r2SCAN gives the (103) surface of Mg2ZnO3 (Immm) an E<sub>vac</sub> − E<sub>VBM</sub> of 5.03 eV.
r²SCAN+U predicts that Cs3Mn3V4O16 (P-1) has a bulk modulus K of 38 GPa.
r2SCAN predicts that tetragonal CaHgIn<sub>2</sub> (No. 139) has a bulk modulus K of 44 GPa.
vdW-DF-cx predicts that orthorhombic Ca<sub>7</sub>Sb<sub>3</sub>O<sub>2</sub> (No. 65) has a net spin moment of 0.00 μ_B/atom.
r2SCAN predicts that orthorhombic Na<sub>3</sub>AgO<sub>2</sub> (No. 72) has a shear modulus of 31 GPa and an E-modulus of 80 GPa.
a photodiode's simulation (drift-diffusion, with HSE06's gap and AMSET on r²SCAN's bands) gives CaIn2O4 (Fd-3m) (remark: for evenly absorbed light, since the calculation absorbs none) a photodiode 3 dB bandwidth of 0.66 GHz and a J<sub>sat</sub> of 106.2 A/cm².
r²SCAN+U gives monoclinic MgMo<sub>2</sub>O<sub>7</sub> (No. 13) a maximum zone-center phonon frequency without the nonanalytic correction of 1014 cm^-1, a fraction of the total IR intensity in the strongest line of 27 %, an integrated intensity of the strongest infrared band of 2297 km/mol per formula unit, a total IR intensity per unit volume of 55.11 km/mol per Å³ and a frequency ω of the phonon with the highest infrared intensity of 737 cm^-1.
r2SCAN predicts that the (110) surface of tetragonal BaIn<sub>2</sub>Al<sub>2</sub> (No. 139) has a surface energy σ of 0.76 J m-2.
G₀W₀@r²SCAN gives hexagonal Hf<sub>4</sub>SbN<sub>3</sub> (No. 194) an inelastic lifetime τ of 2 eV electrons in the G0W0 approximation of 6.8 fs, an electron λ<sub>inel</sub> (2 eV, G₀W₀) of 3.4 nm, an electron λ<sub>inel</sub> (5 eV, G₀W₀) of 0.6 nm, an inelastic lifetime τ of 2 eV holes in the G0W0 approximation of 6.5 fs and a G0W0 hole inelastic mean free path at 2 eV of 3.5 nm.
strained cells' stresses (r²SCAN+rVV10) gives orthorhombic Li<sub>2</sub>SiS<sub>3</sub> (No. 36) an input longitudinal modulus for the AMSET calculation of 66 GPa.
r2SCAN predicts that monoclinic Pr<sub>2</sub>RhAu (No. 11) has a mass density of 9.66 g/cm³, a ΔE vs. competing phases of -11 meV per atom and a DOS at the Fermi level of 0.73 per eV per atom.
r²SCAN+rVV10 gives the (121) surface of orthorhombic NbIBr<sub>3</sub> (No. 71) a surface energy σ of 0.23 J m-2.